Computed values

[PBEsol] Ni2AgIn3 (space group Cmmm), Au substituting for Ag (AuAg), 1 in 6: density of states within about 0.4 eV of the Fermi level = 0.459 states/eV per atom